First-principles data

## C4H8N2Se4 (#12)
r²SCAN+D3(BJ) results
formation energy from the elements: 0.06 eV per atom

## CaO6Zn5 (#156)
MACE-MPA-0 (machine-learned potential) results
formation energy from the elements: -1.75 eV per atom